Within GGA-PBEsol, Fe2PtPd3Rh2 (space group Pmmm) is found to have a volume of 13.8 Å^3/atom. Within MACE-MPA-0 (machine-learned potential), Ca5Cd4Sn (space group P4/mmm) is found to have a volume of 28.5 Å^3/atom. ZrS2O8 (space group C2/m) was studied in LDA (remark: doubtful: it relaxed to a cell whose proportions differ from the given one's by over 8%), where its effective mass of electrons equals 1.36 mₑ. TiMo3 (space group R-3m) (-1.5% biaxial strain in the (11-20) plane) was studied in r²SCAN, where its c-axis lattice parameter equals 2.749 Å, its density equals 9.028 g/cm3, its mean nearest-neighbour distance equals 2.670 Å, its minimum first-shell distance around Mo equals 2.670 Å, its distance from Mo to its farthest first-shell neighbor equals 2.749 Å and its lattice strain perpendicular to the (11-20) planes equals 1.554 %.